* KNbO3 (space group Pm-3m), +1% uniaxial strain along [001], other dimensions held: DFT-LDA theoretical minimum direct energy gap 2.171 eV
* orthorhombic Al1 Co1 Nb1 Ru1 (space group Pmmm): r²SCAN softest optical mode frequency at q = 0 (negative if unstable) 156.8 cm⁻¹
* LaSiTe3 (space group P-31m): GGA-PBEsol CBM effective mass 0.50 m_0
* tetragonal Cd1 Ga1 Ni4 Ti2 (space group P4/mmm): GGA-PBEsol average volume per atom 13 A^3/atom
* hexagonal La2 Ni1 Pd1 Sb2 (space group P-6m2): PET-OMat-S (machine-learned potential) (remark: without LO-TO splitting) maximum zone-center phonon frequency (no LO-TO splitting) 199 cm⁻¹
* triclinic K2 Sb2 Se3 Te1 (space group P1): r²SCAN average volume per atom 36 A^3/atom
* triclinic C16H10HgN4O2 (space group P-1), under an applied pressure of 1.5 GPa: r2SCAN+D3(BJ) CBM effective mass 0.80 m_0
* trigonal Mo2 Nb1 S3 Se3 (space group P3m1), under uniaxial strain of +1% in the [1-100] direction, other dimensions fixed: r2SCAN+D3(BJ) density of electronic states g(E) within roughly 0.2 eV on either side of the Fermi level 0.307 states/eV per atom, strain energy Es 1.086 meV per atom, uniaxial stress (tension positive) 1.906 GPa
* monoclinic Cd1 Hg3 S2 Te3 Zn1 (space group Pm): GGA-PBEsol average volume per atom 29 A^3/atom
* monoclinic O9 Pb3 Ti2 Zr1 (space group Pm), under uniaxial strain of +2.4% in the [001] direction, other dimensions fixed: r²SCAN (remark: doubtful) hole effective mass mh* harmonically averaged over directions 0.583 m_0
* tetragonal Ni3 P2 (space group P-4m2), with the lattice vectors of Rh3P2: HSE theoretical band gap 0.0 eV
* cubic perovskite calcium titanium oxide: r²SCAN median optical transition energy 6.418 eV
* rhombohedral C1 Ge8 Sn1 (space group R3m): GGA-PBEsol ΔEf 0.3 eV atom⁻¹
* orthorhombic Co4 Ge1 Si1 (space group Pmn2_1): DFT-LDA density of electronic states g(E) within roughly 0.4 eV on either side of the Fermi level 1.146 states/eV per atom, electron spin polarization in an energy window around EF -8.57 %, highest spin magnetic moment among all atomic sites 0.318 μ_B
* trigonal Ga1 In4 N6 Y1 (space group P3): GGA-PBEsol hole effective mass mh* harmonically averaged over directions 2.144 m_0
* rhombohedral Co7 La3 Pd2 (space group R-3m), with the lattice vectors of La3Ir7Pd2: optB88-vdW density of electronic states g(E) within roughly 0.4 eV on either side of the Fermi level 1.385 states/eV per atom, electron spin polarization in an energy window around EF -64.19 %, highest spin magnetic moment among all atomic sites 1.351 μ_B
* cubic B1 Pd6 Sc2 (space group Fm-3m): LAK density of electronic states g(E) within roughly 0.2 eV on either side of the Fermi level 0.686 states/eV per atom
* Mg2AgAlTe4 (space group I-42m), -1.5% biaxial strain in the (100) plane: HSE average volume per atom 32 A^3/atom
* tetragonal Co1 Fe4 Pd3 (space group P4/mmm): r²SCAN ΔEf -0.1 eV atom⁻¹
* cubic Br6 Cs2 Ta1 (space group Fm-3m): r²SCAN lattice constant a 10.85 Å, ρ 4.823 g/cc, mean nearest-neighbour distance 2.852 Å
* tetragonal As1 O8 Sc2 V1 (space group I-4): CHGNet 0.3.0 (machine-learned potential) second-order elastic constant C44 32.18 GPa, VRH Poisson's ratio 0.361, longitudinal wave velocity of the polycrystalline aggregate 6.961 km/s, transverse elastic wave velocity in the polycrystal 3.247 km/s, Debye characteristic temperature from elastic data 493.5 K
* triclinic C9H7N3OTe (space group P-1): rVV10 average volume per atom 11 A^3/atom
* trigonal lead metatantalate (space group P-31m): rSCAN CBM effective mass 0.89 m_0
* cubic silicon dioxide (space group Ia-3d), (111)-plane biaxial strain: -0.75%: non-SCC DFTB (tight binding) strain energy Es 0.767 meV per atom, avg. in-plane stress (+ = tension) -0.977 GPa
* CsKTeSe (space group P3m1), +1.2% uniaxial strain along [11-20]: GGA-PBEsol (remark: doubtful) hole effective mass mh* harmonically averaged over directions 1.467 m_0
* rutile VO2 (space group P42/mnm), +2.4% uniaxial strain along [110]: HSE magnetic moment per atom 0.3 μ_B/atom
* monoclinic Cu6 O7 Si2 (space group C2/m): r²SCAN ΔEf -1.3 eV atom⁻¹
* SnS2 (space group R-3m), at 3 GPa: TASK CBM effective mass 0.43 m_0
* monoclinic C4 S6 (space group P2_1/c), (010)-plane biaxial strain: -2%: r2SCAN+D3(BJ) hole effective mass mh* harmonically averaged over directions 1.797 m_0
* cubic barium vanadium trisulfide (space group Pm-3m), under an applied pressure of 2 GPa: rev-vdW-DF2 theoretical band gap 0.0 eV
* α-silver antimony disulfide (space group C2/c), +2.4% biaxial strain parallel to (100), zero out-of-plane strain: r²SCAN CBM effective mass 0.67 m_0
* tetragonal Be1 Cu2 Ge1 Se4 (space group I-4): TASK theoretical band gap 1.0 eV